Calculated properties

film of WN (0001) [P-6m2] on BaAgSb (0001) [P63/mmc]; r²SCAN+rVV10 (remark: this method failed a lab check: work of separation); interfacial work of separation: 1.73 J/m²
LaGe/Ge (110); r²SCAN with HSE06 band edges; Ec − EF at the interface: 0.650 eV; EF − Ev at the interface: 0.00294 eV
film of TaN (10-10) [P-6m2] on ZnAl2O4 (100) [Fd-3m]; r²SCAN+rVV10; shortest nearest-neighbor distance across the interface: 1.86 Å; dipole potential step across the interface: 1.43 eV
C2/m TaSb2(20-1) on P63/mmc Ti(10-10); r²SCAN+rVV10; interfacial work of separation: 3.30 J/m²; shortest nearest-neighbor distance across the interface: 2.69 Å; contact potential difference: 0.894 eV
film of HoRh (110) [Pm-3m] on Tl (10-11) [P63/mmc]; r²SCAN+rVV10; interfacial work of separation: 1.79 J/m²; shortest nearest-neighbor distance across the interface: 2.71 Å; contact potential difference: 0.170 eV
CuAu (101)/HfO2 (001) (baddeleyite type) interface; r²SCAN+rVV10 with HSE06 band edges; Ec − EF at the interface: 1.92 eV
film of SrGeTeO6 (11-22) [P312] on BaF2 (111) [Fm-3m]; r²SCAN+rVV10; interfacial work of separation: 0.927 J/m²; shortest nearest-neighbor distance across the interface: 2.06 Å; dipole potential step across the interface: 1.42 eV
La4SnSb2 (space group #122); r2SCAN; B0: 53 GPa
I4/mmm Rb2HgO2(110) on P42/mnm SnO2(101); r²SCAN+rVV10 with HSE06 band edges; barrier height for holes going from the film to the substrate: 0.676 eV; barrier height for electrons going from the substrate to the film: 1.22 eV
TiTa3C4 (space group Pm-3m); r2SCAN; total magnetic moment per atom: 0.00 μ_B/atom
Zr4TiN5 (space group I4/m); r2SCAN; B0: 263 GPa
Pt2Si/Ga2AsP (110); r2SCAN; areal energy density of the interface: 0.811 J/m²
Ta2Se/ML GeS; r²SCAN+rVV10 with HSE06 band edges (remark: this method failed a lab check: a barrier's change between two contacts, against spectra); Ec − EF at the interface: 0.804 eV; EF − Ev at the interface: 1.60 eV
P63/mmc Zn(0001) on P63/mmc Cd(0001); r²SCAN+rVV10; interfacial work of separation: 0.832 J/m²; shortest nearest-neighbor distance across the interface: 2.97 Å; contact potential difference: 0.419 eV
film of PrN (100) [Fm-3m] on MgO (100) [Fm-3m]; r²SCAN+rVV10 with HSE06 band edges (remark: 4f levels left out); barrier height for holes going from the film to the substrate: 2.70 eV; barrier height for electrons going from the substrate to the film: -3.57 eV
I4/m Nb4N5(100) on C2/m BiSe2(10-1); r²SCAN+rVV10; shortest nearest-neighbor distance across the interface: 2.53 Å; dipole potential step across the interface: -1.89 eV